Calculated properties

Q: What does RPBE ΔSCF on r2SCAN+rVV10 geometries give for a surface Mo atom (bonded to O and 10 Mo, and to Cl of the adsorbate; 1.1 Å below the adsorbate-free surface's top heavy atom; one of 2 alike) beside reacted SiMe3Cl (split into C3H9Si (on O) and Cl (on Mo)) on O-covered Mo(110) (0.50 ML, threefold sites, 2×1) (coverage = 0.89/nm2) (remark: its lab check passed, but had no case like this; other products may be lower)?
A: The binding energy of the Mo 3d5/2 photoemission line (zero at the Fermi level, calibrated using one measured line) is 228.00 eV and the Mo 3d5/2 binding energy shift relative to the substrate peak is 0.10 eV.